First-principles data

Crystal; System; Functional; Remark; Result
cyclic adsorbate cyclo[C(C)CCCCHCH] on a Ru(10-15) slab; -; rev-vdW-DF2; this method missed its lab check; ΔEf [CH4(g)/H2(g) reference] 7.83 eV
SiHN(CH3)2 surface species on a NiSi2(111) slab with silicon termination; -; rev-vdW-DF2; this method missed its lab check; formation energy w.r.t. CH4(g) + NH3(g) + SiH4(g) + H2(g) 0.70 eV
SiI on the (110) surface of molybdenum; -; RPBE//rev-vdW-DF2; the same calculation in rev-vdW-DF2 missed its lab check; reaction energy to form it from the gases SiH4, HI and H2 -2.08 eV
H interstitial defect near the Al2O3–Al0.25Ga0.75N(0001) interface; 1.2 Å into the amorphous Al2O3 from interface 1, the Ga face, (0001), of Al0.25Ga0.75N against Al2O3, bonded to 1 O at charge +1, bonded to 1 Al at charge -1, Fermi level at the VBM of Al0.25Ga0.75N, against H2 molecules; DFT-r2SCAN; "one site in one model; its depth differs with its charge; not checked against measurements"; formation energy for a defect charge of -1 3.81 eV
CCCCC surface species on an WSi2(112) slab (tetragonal, Si-terminated); -; optB88-vdW//rev-vdW-DF2; "the same calculation in rev-vdW-DF2 missed its lab check; the surface itself rearranges"; ΔEf [CH4(g)/H2(g) reference] 8.40 eV
cyclic adsorbate cyclo[C(CH2CH3)(O)CHCCHCH] on a Rh(211) slab; -; RPBE//rev-vdW-DF2; the same calculation in rev-vdW-DF2 missed its lab check; reaction energy to form it from the gases CH4, H2O and H2 9.38 eV
single absorbed water molecule in amorphous In2O3 (as H2O or 2 OH); at a site beside a void where it rests at charge 0 as two hydroxyls, with O bonded to In at 2.19 Å, In at 2.20 Å, In at 2.62 Å, and O bonded to In at 2.21 Å, In at 2.23 Å, Fermi level at the conduction band minimum, against water vapour; HSE06 (relaxed in HSE06); "a learned potential made the glass; not checked against measurements, and a related check on crystals missed; without dispersion; one site in one model"; energy of formation for charge state 0 -0.90 eV
Si vacancy near the interface of SiO2 on 4H-SiC(11-20); 0.7 Å into the 4H-SiC from interface 2, at a site bonded to 3 C + 1 O, Fermi level at the VBM of 4H-SiC, against Si; DFT-HSE06; "one site in one model; the defect moves or rebonds away from this site; not checked against measurements"; formation energy for a defect charge of 0 4.61 eV
N on O's site in amorphous InGaZnO4 of low density (5.24 g/cm³); at an O site originally bonded to Ga at 1.80 Å, Ga at 1.87 Å, Zn at 1.95 Å, Fermi level at the conduction band minimum, against ½N2 and ½O2; DFT-r2SCAN; "a learned potential made the glass; not checked against measurements, and a related check on crystals missed; a single hole may be bound too weakly; one site in one model"; energy of formation for charge state 0 4.51 eV
Ta(NH2)(HF) adsorbate on an ε-TaN(10-11) slab with N termination; -; optB88-vdW//rev-vdW-DF2; "the same calculation in rev-vdW-DF2 missed its lab check; some starts fell apart, so it may be short-lived"; E_form using solid Ta and HF, NH3 and H2 gases as references -1.31 eV
F at an interstitial site in amorphous In-Ga-Zn oxide (In:Ga:Zn = 1:4:1 at. ratio); at a site where it rests at charge -1 as a fluoride ion, with F bonded to Zn at 2.06 Å, Zn at 2.14 Å, In at 2.20 Å, Fermi level at the conduction band minimum, against ½F2; HSE06 (relaxed in HSE06); "a learned potential made the glass; not checked against measurements; one site in one model"; energy of formation for charge state -1 -3.31 eV
N-doped amorphous Ga-Zn-O (one N_O, Ga:Zn = 1:1); at an O site originally bonded to Ga at 1.88 Å, Ga at 1.88 Å, Ga at 1.97 Å, Fermi level at the conduction band minimum, against ½N2 and ½O2; DFT-r2SCAN; "a learned potential made the glass; not checked against measurements, and a related check on crystals missed; one site in one model"; "energy of formation for charge state +1 5.90 eV; energy of formation for charge state -1 3.27 eV"
a-In-Zn-O (In:Zn = 1:3) containing an O_i defect; at a site where it rests at charge 0 as a peroxide ion, with O bonded to Zn at 1.94 Å, Zn at 2.09 Å, In at 2.42 Å, and O bonded to Zn at 2.01 Å, In at 2.16 Å, Zn at 2.50 Å, Fermi level at the conduction band minimum, against ½O2; HISS; "a learned potential made the glass; not checked against measurements, and a related check on crystals missed; a single hole may be bound too weakly; one site in one model"; energy of formation for charge state -1 0.29 eV
Ir(cyclo[C(CH2)CHCHCHCH])(chd) adsorbed on Ir(211); chd: 1,3-cyclohexadiene; r2SCAN+rVV10//rev-vdW-DF2; "the same calculation in rev-vdW-DF2 missed its lab check; a pose with a barely broken bond is lower; some starts fell apart, so it may be short-lived"; formation energy relative to Ir(s), CH4(g) and H2(g) 9.16 eV
a-In-Zn-O (In:Zn = 1:1) containing an O_i defect; at a site where it rests at charge 0 as a peroxide ion, with O bonded to Zn at 1.97 Å, In at 2.33 Å, In at 2.40 Å, and O bonded to In at 2.17 Å, Zn at 2.35 Å, In at 2.38 Å, Fermi level at the conduction band minimum, against ½O2; HISS; "a learned potential made the glass; not checked against measurements, and a related check on crystals missed; a single hole may be bound too weakly; one site in one model"; energy of formation for charge state -1 0.38 eV
Ti(cyclo[CCHCHCHCH]) adsorbed on Si-terminated TiSi(210) (axes b < c < a); -; r2SCAN+rVV10//rev-vdW-DF2; the same calculation in rev-vdW-DF2 missed its lab check; formation energy relative to Ti(s), CH4(g) and H2(g) 5.34 eV
CH3C(CH)N surface species on an Al3Ta(110) slab with aluminum termination; -; rev-vdW-DF2; this method missed its lab check; reaction energy to form it from the gases CH4, NH3 and H2 2.51 eV
CH3CHCHC/RuSi(110) (CsCl-type, Ru/Si-terminated); -; RPBE//rev-vdW-DF2; the same calculation in rev-vdW-DF2 missed its lab check; ΔEf [CH4(g)/H2(g) reference] 5.15 eV
CHC surface species on a RuAl(100) slab with aluminum termination; -; optB88-vdW//rev-vdW-DF2; the same calculation in rev-vdW-DF2 missed its lab check; ΔEf [CH4(g)/H2(g) reference] 3.39 eV
interstitial F in amorphous In-Ga-Zn oxide (In:Ga:Zn = 3:1:2); at a site where it rests at charge -1 as a fluoride ion, with F bonded to Zn at 1.93 Å, Zn at 2.09 Å, Zn at 2.16 Å, Fermi level at the conduction band minimum, against ½F2; DFT-HSE06; "a learned potential made the glass; not checked against measurements; one site in one model; includes a lasting rearrangement of the glass"; energy of formation for charge state -1 -3.29 eV
CNH2 adsorbed on Ni/Si-terminated NiSi(111); -; r2SCAN+rVV10//rev-vdW-DF2; the same calculation in rev-vdW-DF2 missed its lab check; reaction energy to form it from the gases CH4, NH3 and H2 1.34 eV
O at an interstitial site in amorphous In-Ga-Zn oxide (In:Ga:Zn = 3:1:1 at. ratio); mean over sites, Fermi level at the conduction band minimum, against ½O2; DFT-HSE06; "a learned potential made the glass; not checked against measurements, and a related check on crystals missed"; "energy of formation for charge state 0 0.83 eV; energy of formation for charge state -2 -0.39 eV"
F on O's site in amorphous In-Ga-Zn oxide (In:Ga:Zn = 2:3:1); mean over sites, Fermi level at the conduction band minimum, against ½F2 and ½O2; DFT-HSE06; "a learned potential made the glass; not checked against measurements; some of its traps are shallow in r2SCAN, and may ionise in a larger cell"; energy of formation for charge state -1 0.65 eV
H at an interstitial site in amorphous In-Ga-Zn oxide (In:Ga:Zn = 2:2:1 at. ratio); mean over 4 sites with 1 In + 1 Ga + 1 Zn around the hydroxyl's O, Fermi level at the conduction band minimum, against ½H2; DFT-HSE06; "a learned potential made the glass; not checked against measurements"; energy of formation for charge state +1 -0.66 eV